Calculated properties

When the gas-phase reaction NI → N + I is calculated with ωB97M-V//PBE0-D3(BJ) (remark: not checked against measurements), the enthalpy of bond dissociation at 298 K is 152.1 kJ/mol, the Δ_rG (298 K, 1 bar) is 125 kJ/mol, the Δ_rG (500 K, 1 bar) is 106 kJ/mol and the Δ_rG (700 K, 1 bar) is 87 kJ/mol.
We ran CCSD(T)//PBE0-D3(BJ) on the gas-phase reaction VCl3Br → VCl3 + Br (remark: the program warned about an electronic state) and found that its enthalpy of bond dissociation at 298 K is 254.6 kJ/mol.
We ran ωB97M(2)//PBE0-D3(BJ) on the gas-phase reaction TeH(NMe2) → TeH + NMe2 (remark: not checked against measurements; spin-orbit coupling is treated only roughly) and found that its enthalpy of bond dissociation at 298 K is 175.6 kJ/mol.
When the gas-phase reaction GeCl2(thf) → GeCl2 + THF (thf: tetrahydrofuran) is calculated with PBE0-D3(BJ) (remark: not checked against measurements), the enthalpy of bond dissociation at 298 K is 74.2 kJ/mol and the reaction entropy at 298 K and 1 bar is 165 J/(mol K).